TiV2Ge2 (P4/mbm) by r2SCAN meta-GGA => volume 14.5 Å³ per atom
In3GaSe4 (Cm) by rev-vdW-DF2 => volume 28.6 Å³ per atom